r²SCAN run on NaLiIrF6 in P-31c finished: modulus of the lithium nuclear quadrupole coupling e²Qq/h = 0.010 MHz, highest-frequency Li NQR line = 0.005 MHz, EFG tensor eigenvalue Vzz for F = 16.3 ×10²¹ V/m², F-site field-gradient asymmetry parameter = 0.28
r²SCAN run on BrCo2La2 in P-6m2 finished: modulus of the bromine nuclear quadrupole coupling e²Qq/h = 34.1 MHz, highest-frequency Br NQR line = 17.1 MHz
r2SCAN+rVV10 run on BrCs2I5Nb in I4mm finished: modulus of the niobium nuclear quadrupole coupling e²Qq/h = 71.1 MHz, highest-frequency Nb NQR line = 11.8 MHz, EFG tensor eigenvalue Vzz for Br = 12.9 ×10²¹ V/m², Br-site field-gradient asymmetry parameter = 0.00, modulus of the bromine nuclear quadrupole coupling e²Qq/h = 96.0 MHz, highest-frequency Br NQR line = 48.0 MHz
r²SCAN run on Al3RhRu2Sc3 in P-62m finished: modulus of the ruthenium nuclear quadrupole coupling e²Qq/h = 75.8 MHz, highest-frequency Ru NQR line = 22.7 MHz, EFG tensor eigenvalue Vzz for Rh = -2.22 ×10²¹ V/m², Rh-site field-gradient asymmetry parameter = 0.00, EFG tensor eigenvalue Vzz for Al = -0.90 ×10²¹ V/m², Al-site field-gradient asymmetry parameter = 0.15
r2SCAN+U run on Ca2AlCrO5 in Ima2 finished: modulus of the aluminum nuclear quadrupole coupling e²Qq/h = 8.54 MHz, highest-frequency Al NQR line = 2.56 MHz, EFG tensor eigenvalue Vzz for Cr = 5.58 ×10²¹ V/m², Cr-site field-gradient asymmetry parameter = 0.19, modulus of the chromium nuclear quadrupole coupling e²Qq/h = 20.2 MHz, highest-frequency Cr NQR line = 10.2 MHz
r²SCAN run on HfPV in Pnma finished: modulus of the vanadium nuclear quadrupole coupling e²Qq/h = 3.69 MHz, highest-frequency V NQR line = 0.790 MHz, EFG tensor eigenvalue Vzz for P = -1.32 ×10²¹ V/m², P-site field-gradient asymmetry parameter = 0.93
r²SCAN run on CuS2Sc6Se3 in C2/m finished: modulus of the sulfur nuclear quadrupole coupling e²Qq/h = 0.290 MHz, highest-frequency S NQR line = 0.161 MHz
r²SCAN run on double perovskite BiLuO6Sr2 finished: modulus of the lutetium nuclear quadrupole coupling e²Qq/h = 219 MHz, highest-frequency Lu NQR line = 45.8 MHz, EFG tensor eigenvalue Vzz for Bi = 3.14 ×10²¹ V/m², Bi-site field-gradient asymmetry parameter = 0.81, modulus of the bismuth nuclear quadrupole coupling e²Qq/h = 32.0 MHz, highest-frequency Bi NQR line = 5.04 MHz
r2SCAN+U run on MgO4ScV in C2/m finished: modulus of the vanadium nuclear quadrupole coupling e²Qq/h = 8.84 MHz, highest-frequency V NQR line = 1.69 MHz
r²SCAN run on SrBiO2(NO3) in Cm finished: modulus of the bismuth nuclear quadrupole coupling e²Qq/h = 417 MHz, highest-frequency Bi NQR line = 68.8 MHz
r²SCAN run on Sc4ZnGaAl2 in R-3m finished: modulus of the gallium nuclear quadrupole coupling e²Qq/h = 1.01 MHz, highest-frequency Ga NQR line = 0.506 MHz, EFG tensor eigenvalue Vzz for Al = 0.14 ×10²¹ V/m², Al-site field-gradient asymmetry parameter = 0.00, modulus of the aluminum nuclear quadrupole coupling e²Qq/h = 0.483 MHz, highest-frequency Al NQR line = 0.145 MHz
r²SCAN run on CuPd6Zn2 in P42/mnm finished: modulus of the zinc nuclear quadrupole coupling e²Qq/h = 2.41 MHz, highest-frequency Zn NQR line = 0.662 MHz
r2SCAN+rVV10 run on Ga2HgI2 in R-3m finished: modulus of the iodine nuclear quadrupole coupling e²Qq/h = 205 MHz, highest-frequency I NQR line = 61.6 MHz
r²SCAN run on Nb6NiPd in I4/mmm finished: modulus of the palladium nuclear quadrupole coupling e²Qq/h = 64.1 MHz, highest-frequency Pd NQR line = 19.2 MHz
r²SCAN run on CoGe2ScZr in C2/m finished: modulus of the zirconium nuclear quadrupole coupling e²Qq/h = 21.0 MHz, highest-frequency Zr NQR line = 5.78 MHz, EFG tensor eigenvalue Vzz for Co = -4.88 ×10²¹ V/m², Co-site field-gradient asymmetry parameter = 0.92, modulus of the cobalt nuclear quadrupole coupling e²Qq/h = 49.6 MHz, highest-frequency Co NQR line = 9.67 MHz
r2SCAN+rVV10 run on Bi4PdPt in P4/mmm finished: modulus of the bismuth nuclear quadrupole coupling e²Qq/h = 52.7 MHz, highest-frequency Bi NQR line = 8.24 MHz
r²SCAN run on BaTa2O6 in P4/mmm finished: modulus of the tantalum nuclear quadrupole coupling e²Qq/h = 336 MHz, highest-frequency Ta NQR line = 72.0 MHz
r²SCAN run on Ba2CuTeO6 in I4/mmm finished: modulus of the copper nuclear quadrupole coupling e²Qq/h = 87.9 MHz, highest-frequency Cu NQR line = 43.9 MHz, EFG tensor eigenvalue Vzz for Te = -12.6 ×10²¹ V/m², Te-site field-gradient asymmetry parameter = 0.00
r2SCAN+rVV10 run on NbS6Zr2 in C2/m finished: modulus of the niobium nuclear quadrupole coupling e²Qq/h = 44.5 MHz, highest-frequency Nb NQR line = 6.90 MHz
r2SCAN+rVV10 run on Ba2Pd4Sb3Sr in P-4m2 finished: modulus of the strontium nuclear quadrupole coupling e²Qq/h = 81.3 MHz, highest-frequency Sr NQR line = 13.5 MHz
r²SCAN run on BaGeMg in P213 finished: modulus of the magnesium nuclear quadrupole coupling e²Qq/h = 15.9 MHz, highest-frequency Mg NQR line = 4.78 MHz, EFG tensor eigenvalue Vzz for Ge = -3.19 ×10²¹ V/m², Ge-site field-gradient asymmetry parameter = 0.00, modulus of the germanium nuclear quadrupole coupling e²Qq/h = 15.1 MHz, highest-frequency Ge NQR line = 2.52 MHz
r²SCAN run on Al2Cu2Ni3 in C2/m finished: modulus of the aluminum nuclear quadrupole coupling e²Qq/h = 3.21 MHz, highest-frequency Al NQR line = 0.962 MHz
r²SCAN run on In2Nb2Ru3 in R-3m finished: modulus of the indium nuclear quadrupole coupling e²Qq/h = 125 MHz, highest-frequency In NQR line = 20.9 MHz
r2SCAN+rVV10 run on scandium trichloride (ScCl3) in R-3 finished: modulus of the chlorine nuclear quadrupole coupling e²Qq/h = 10.7 MHz, highest-frequency Cl NQR line = 5.47 MHz
r²SCAN run on Ba3CrN3 in P63/m finished: modulus of the chromium nuclear quadrupole coupling e²Qq/h = 46.6 MHz, highest-frequency Cr NQR line = 23.3 MHz, EFG tensor eigenvalue Vzz for N = 3.90 ×10²¹ V/m², N-site field-gradient asymmetry parameter = 0.42, modulus of the nitrogen nuclear quadrupole coupling e²Qq/h = 1.93 MHz, highest-frequency N NQR line = 1.65 MHz
r2SCAN+rVV10 run on C14H18Cl2N2O2Pd in P21/c finished: modulus of the oxygen nuclear quadrupole coupling e²Qq/h = 10.7 MHz, highest-frequency O NQR line = 2.95 MHz, EFG tensor eigenvalue Vzz for Cl = 15.8 ×10²¹ V/m², Cl-site field-gradient asymmetry parameter = 0.12, modulus of the chlorine nuclear quadrupole coupling e²Qq/h = 31.3 MHz, highest-frequency Cl NQR line = 15.7 MHz
r2SCAN+U run on CFKMnO3 in P-6c2 finished: modulus of the manganese nuclear quadrupole coupling e²Qq/h = 5.18 MHz, highest-frequency Mn NQR line = 1.55 MHz, EFG tensor eigenvalue Vzz for C = 2.96 ×10²¹ V/m², C-site field-gradient asymmetry parameter = 0.00, EFG tensor eigenvalue Vzz for O = 12.0 ×10²¹ V/m², O-site field-gradient asymmetry parameter = 0.69
r2SCAN+rVV10 run on C12H20Ge2O2 in P21/c finished: modulus of the oxygen nuclear quadrupole coupling e²Qq/h = 12.1 MHz, highest-frequency O NQR line = 3.52 MHz
r²SCAN run on ScCoSb in P-62m finished: modulus of the cobalt nuclear quadrupole coupling e²Qq/h = 10.6 MHz, highest-frequency Co NQR line = 2.27 MHz
r²SCAN run on PtZnZr in Pnma finished: modulus of the zinc nuclear quadrupole coupling e²Qq/h = 9.72 MHz, highest-frequency Zn NQR line = 2.67 MHz
r²SCAN run on Sr4Al6O12(SO4) in I-43m finished: modulus of the aluminum nuclear quadrupole coupling e²Qq/h = 3.79 MHz, highest-frequency Al NQR line = 1.14 MHz, EFG tensor eigenvalue Vzz for S = 0.00 ×10²¹ V/m²
r²SCAN run on Ag4GaLa2Zn3 in P-4m2 finished: modulus of the gallium nuclear quadrupole coupling e²Qq/h = 18.1 MHz, highest-frequency Ga NQR line = 9.03 MHz